First-principles data

| Compound | Functional | Remark | Result |
|---|---|---|---|
| Fd-3m ZnGa2O4(100) on Fm-3m MgSe(100) | r²SCAN+rVV10 with HSE06 band edges | this method missed its lab check | valence band offset ΔEv (positive if lower in the substrate) -2.65 eV; conduction band offset ΔEc (positive if lower in the substrate) -0.77 eV |
| InGaP2(001) [P-4m2] [zincblende (100)]/GaP(100) [F-43m] interface, fit 2 | r²SCAN+rVV10 with HSE06 band edges | not checked against measurements | valence band offset ΔEv (positive if lower in the substrate) 0.13 eV |